DFT results

Calculations on chromium diffusing interstitially in titanium diboride (TiB₂) [P6/mmm] with r²SCAN yield a Bader charge of Cr (in the lowest state) of 0.23 e, a magnetic moment of Cr (in the lowest state) of 0 μB, a relaxation volume (in the lowest state) of 17.1 Å³, a shortest Cr-Ti distance (in the lowest state) of 1.76 Å and a shortest Cr-B distance (in the lowest state) of 1.97 Å.

Calculations on Cr migration by the vacancy mechanism in RhSi [Pnma] (on Rh's site, paired with a vacancy of Rh, axes b < a < c) with r²SCAN yield a Bader charge of Cr (in the lowest state) of 0.79 e, a magnetic moment of Cr (in the lowest state) of 2.84 μB, a relaxation volume (in the lowest state) of -3.1 Å³, a shortest Cr-Si distance (in the lowest state) of 2.44 Å and a shortest Cr-Rh distance (in the lowest state) of 2.76 Å.